Calculated properties

amorphous InGaZnO4, O atom (bonded to 2 In, 1 Ga and 1 Zn; 3.18 Å from the defect) at an O vacancy (charge +2; the missing O was bonded to 1 In, 1 Ga and 1 Zn; nearest metals In at 2.1 Å, Ga at 2.3 Å, Zn at 2.4 Å, In at 3.0 Å and In at 3.4 Å) by r²SCAN (remark: not checked against measurements; a learned potential made the glass; without the cell's charged background, about 0.2 eV higher per unit of positive charge; with the core hole its sign may differ) => initial-state O 1s binding energy relative to the average for oxygen in the defect-free film 0.87 eV, change in the atom's initial-state O 1s binding energy on introducing the defect 0.32 eV